compound, space group, case, method, remark, result
diamond cubic Si, Fd-3m, "interstitial C, charge +1, spin 1/2, about C2v symmetry, nucleus: Si with 4 Si at 2.35 to 2.36 Å, 7.02 Å from the atom with the most spin, mean of 4 alike", PBEsol on HSE06 geometries, another electronic state than HSE06's, site spin magnetisation (Voronoi-cell integration) 0.008 electrons
baddeleyite-type HfO2, -, "O monovacancy next to a substitutional Ti impurity at the Hf site, charge +1, spin 1/2, on the O site with 3 Hf at a mean 2.08 Å, about C1 symmetry, nucleus: Hf with 7 O at 2.04 to 2.24 Å, 3.43 Å from the atom with the most spin", DD-PBE0 on HSE06 geometries, -, site spin magnetisation (Voronoi-cell integration) 0.001 electrons
quartz (SiO2), P3221, "O self-interstitial next to a substitutional Ge impurity at the Si site, charge +1, spin 1/2, about C1 symmetry, nucleus: Si with 4 O at 1.57 to 1.76 Å, 2.47 Å from the atom with the most spin", DD-PBE0 on HSE06 geometries, -, site spin magnetisation (Voronoi-cell integration) -0.003 electrons
zinc-blende SiGe, F-43m, "B on Ge's site next to interstitial H, an ordered alloy, charge -1, spin 1/2, about C3v symmetry, nucleus: Si with 1 B at 2.05 Å and 3 Ge at 2.40 to 2.44 Å, 4.05 Å from the atom with the most spin, mean of 3 alike", DD-PBE0 on HSE06 geometries, this charge is never the stable one; probably depends on the cell's size, site spin magnetisation (Voronoi-cell integration) 0.010 electrons
beta-Si3N4, P63/m, "Ti on Si's site, charge -1, spin 1/2, about Cs symmetry, nucleus: Si with 4 N at 1.68 to 1.76 Å, 3.0 Å from the atom with the most spin, mean of 2 alike", HSE, -, site spin magnetisation (Voronoi-cell integration) 0.013 electrons; spin-up minus spin-down s occupation in the atom's PAW sphere 0.002 electrons; local p-channel spin population (PAW-sphere projection) 0.001 electrons; d-projected spin magnetization within the atom's PAW sphere 0.003 electrons
4H-SiC, P63mc, "N interstitial, 4H polytype, charge 0, spin 1/2, about Cs symmetry, nucleus: Si with 1 N at 1.71 Å and 3 C at 1.84 to 1.91 Å, 2.52 Å from the atom with the most spin, mean of 2 alike", DD-PBE0 on HSE06 geometries, -, site spin magnetisation (Voronoi-cell integration) 0.024 electrons
zircon-type HfSiO4, -, "Si monovacancy, charge 0, spin 1, about C1 symmetry, nucleus: Hf with 8 O at 2.01 to 2.39 Å, 3.32 Å from the atom with the most spin", HSE, "a lower, rearranged state exists; the state is in doubt", site spin magnetisation (Voronoi-cell integration) 0.009 electrons; local p-channel spin population (PAW-sphere projection) 0.001 electrons; d-projected spin magnetization within the atom's PAW sphere 0.004 electrons
monoclinic Ga2O3, -, "substitutional Zn impurity at the Ga site, charge +1, spin 1, on the Ga site with 4 O at a mean 1.84 Å, about Cs symmetry, nucleus: Ga with 6 O at 1.92 to 2.06 Å, 2.04 Å from the atom with the most spin, mean of 2 alike", PBEsol on HSE06 geometries, -, site spin magnetisation (Voronoi-cell integration) -0.004 electrons